Formula & Symmetry & System & Theory & Remark & ω_max(Γ) [1/cm] \\
\hline
Sc3Ga2N5 & I-4m2 & - & PBEsol & without LO-TO splitting & 701 \\
gallium vanadate (GaVO4) & C2/m & - & PET-OMat-S (machine-learned potential) & without LO-TO splitting & 918 \\
CdPd2Zn & Fm-3m & - & PBEsol & without LO-TO splitting & 188 \\
CuYC & P42/mmc & - & PET-OMat-S (machine-learned potential) & without LO-TO splitting & 725 \\
Pb3SSe2 & P-3m1 & ε_biax = +0.75% in the (0001) plane & LDA & without LO-TO splitting & 201 \\
WTaCN & P3m1 & - & PET-MAD-S 1.6 (machine-learned potential) & doubtful: it relaxed to a cell whose proportions differ from the given one's by over 8%; without LO-TO splitting & 716 \\
Sn2PdBa & Pnma & - & PET-MAD-S 1.6 (machine-learned potential) & without LO-TO splitting & 166 \\
In4AuPd & P4/mmm & - & HSE06 & without LO-TO splitting & 161 \\